| Formula | Symmetry | Case | Theory | Remark | Dislocation core energy per unit length (core radius r_c = b) [eV/Å] | Dislocation energy per unit length, including core and elastic contributions [eV/Å] | Prelogarithmic energy factor [eV/Å] | Volume change per unit length of dislocation [Å³/Å] |
|---|---|---|---|---|---|---|---|---|
| gallium antimonide | F-43m, No. 216 | perfect dislocation of pure screw character, Burgers vector 1/2⟨110⟩, line along ⟨110⟩, core structure: shuffle set, in the middle of a six-membered ring, dipole array with cores 21 Å apart | DFT (r2SCAN) | not checked against measurements | 0.370 | 0.701 | 0.307 | 1.7 |
| niobium | Im-3m, No. 229 | edge dislocation with b ∥ ⟨100⟩, b = ⟨100⟩, line direction ⟨011⟩, slip plane (011), periodic dislocation dipole, core separation 21 Å | DFT (PBEsol) | not checked against measurements | 0.479 | 1.239 | 0.253 | 2.1 |